DFT results

NaRuF5 (C2/c) | r2SCAN meta-GGA | mean atoms-in-molecules (AIM) charge on Na 0.92 e | mean atoms-in-molecules (AIM) charge on Ru 2.22 e | mean atoms-in-molecules (AIM) charge on F -0.63 e
Zr2Pd3Pt3 (Pmmm) | r2SCAN meta-GGA | mean atoms-in-molecules (AIM) charge on Zr 1.90 e | mean atoms-in-molecules (AIM) charge on Pd -0.43 e | mean atoms-in-molecules (AIM) charge on Pt -0.84 e
CrSnTe4 (Imma) | r²SCAN+rVV10 | mean atoms-in-molecules (AIM) charge on Cr 0.98 e | mean atoms-in-molecules (AIM) charge on Sn 0.81 e | mean atoms-in-molecules (AIM) charge on Te -0.45 e
TiAl2Si (I4/mmm) | r2SCAN meta-GGA | mean atoms-in-molecules (AIM) charge on Ti 1.03 e | mean atoms-in-molecules (AIM) charge on Al 0.23 e | mean atoms-in-molecules (AIM) charge on Si -1.49 e
C16H16N2O4S (P21) | r²SCAN+rVV10 | mean atoms-in-molecules (AIM) charge on C 0.02 e | mean atoms-in-molecules (AIM) charge on H 0.07 e | mean atoms-in-molecules (AIM) charge on O -0.92 e | mean atoms-in-molecules (AIM) charge on N -0.44 e | mean atoms-in-molecules (AIM) charge on S 3.16 e
TaNb12Pt3 (Pmmm) | r2SCAN meta-GGA | mean atoms-in-molecules (AIM) charge on Ta -0.49 e | mean atoms-in-molecules (AIM) charge on Nb 0.57 e | mean atoms-in-molecules (AIM) charge on Pt -2.12 e
Rb4Ta2S11 (Pca21) | r²SCAN+rVV10 | mean atoms-in-molecules (AIM) charge on Rb 0.84 e | mean atoms-in-molecules (AIM) charge on Ta 2.12 e | mean atoms-in-molecules (AIM) charge on S -0.69 e
Cs3AuF6 (P4/mnc) | r2SCAN meta-GGA | mean atoms-in-molecules (AIM) charge on Cs 0.92 e | mean atoms-in-molecules (AIM) charge on Au 1.53 e | mean atoms-in-molecules (AIM) charge on F -0.71 e
TlH2I3 (C2/c) | r²SCAN+rVV10 | mean atoms-in-molecules (AIM) charge on Tl 0.66 e | mean atoms-in-molecules (AIM) charge on H 0.06 e | mean atoms-in-molecules (AIM) charge on I -0.26 e
Sc3Pt2Ga4 (C2/m) | r2SCAN meta-GGA | mean atoms-in-molecules (AIM) charge on Sc 1.58 e | mean atoms-in-molecules (AIM) charge on Pt -1.84 e | mean atoms-in-molecules (AIM) charge on Ga -0.26 e
C14H18N4O12Zn (P-1) | r²SCAN+rVV10 | mean atoms-in-molecules (AIM) charge on N -0.69 e | mean atoms-in-molecules (AIM) charge on H 0.35 e | mean atoms-in-molecules (AIM) charge on Zn 1.38 e | mean atoms-in-molecules (AIM) charge on C 0.71 e | mean atoms-in-molecules (AIM) charge on O -1.23 e
Ba8Rh3RuO16 (I4/mmm) | r2SCAN meta-GGA | mean atoms-in-molecules (AIM) charge on Ba 1.55 e | mean atoms-in-molecules (AIM) charge on Rh 1.52 e | mean atoms-in-molecules (AIM) charge on Ru 2.00 e | mean atoms-in-molecules (AIM) charge on O -1.18 e
IrPtZn4Ge2 (P-6m2) | r2SCAN meta-GGA | mean atoms-in-molecules (AIM) charge on Ir -1.31 e | mean atoms-in-molecules (AIM) charge on Pt -1.29 e | mean atoms-in-molecules (AIM) charge on Zn 0.49 e | mean atoms-in-molecules (AIM) charge on Ge 0.33 e
Zr7Ta (Fm-3m) | r2SCAN meta-GGA | mean atoms-in-molecules (AIM) charge on Zr 0.28 e | mean atoms-in-molecules (AIM) charge on Ta -1.85 e
MnGeTeO6 (P312) | r²SCAN+U | mean atoms-in-molecules (AIM) charge on Mn 1.63 e | mean atoms-in-molecules (AIM) charge on Ge 2.54 e | mean atoms-in-molecules (AIM) charge on Te 3.43 e | mean atoms-in-molecules (AIM) charge on O -1.27 e
Sr3Ge5 (P-62m) | r2SCAN meta-GGA | mean atoms-in-molecules (AIM) charge on Sr 1.37 e | mean atoms-in-molecules (AIM) charge on Ge -0.82 e
BiFeO4 (I41md) | r²SCAN+U | mean atoms-in-molecules (AIM) charge on Bi 2.64 e | mean atoms-in-molecules (AIM) charge on Fe 1.98 e | mean atoms-in-molecules (AIM) charge on O -1.16 e
Sc2Pd2BiSb (Pm) | r2SCAN meta-GGA | mean atoms-in-molecules (AIM) charge on Sc 1.61 e | mean atoms-in-molecules (AIM) charge on Pd -1.15 e | mean atoms-in-molecules (AIM) charge on Bi -0.47 e | mean atoms-in-molecules (AIM) charge on Sb -0.46 e
ZrRhP (P21/m) | r2SCAN meta-GGA | mean atoms-in-molecules (AIM) charge on Zr 1.68 e | mean atoms-in-molecules (AIM) charge on Rh -0.61 e | mean atoms-in-molecules (AIM) charge on P -1.07 e
Ag3BO3 (R-3c) | r2SCAN meta-GGA | mean atoms-in-molecules (AIM) charge on Ag 0.60 e | mean atoms-in-molecules (AIM) charge on B 2.41 e | mean atoms-in-molecules (AIM) charge on O -1.40 e
Cs4CdSb2 (R-3m) | r²SCAN+rVV10 | mean atoms-in-molecules (AIM) charge on Cs 0.70 e | mean atoms-in-molecules (AIM) charge on Cd -0.16 e | mean atoms-in-molecules (AIM) charge on Sb -1.32 e
Mg5Ag6Ga (Immm) | r2SCAN meta-GGA | mean atoms-in-molecules (AIM) charge on Mg 1.56 e | mean atoms-in-molecules (AIM) charge on Ag -1.31 e | mean atoms-in-molecules (AIM) charge on Ga 0.04 e
Ba2Cu(BO3)2 (C2/m) | r²SCAN+U | mean atoms-in-molecules (AIM) charge on Ba 1.62 e | mean atoms-in-molecules (AIM) charge on Cu 1.17 e | mean atoms-in-molecules (AIM) charge on B 2.40 e | mean atoms-in-molecules (AIM) charge on O -1.54 e
SrAuF4 (I4/mcm) | r2SCAN meta-GGA | mean atoms-in-molecules (AIM) charge on Sr 1.74 e | mean atoms-in-molecules (AIM) charge on Au 1.18 e | mean atoms-in-molecules (AIM) charge on F -0.73 e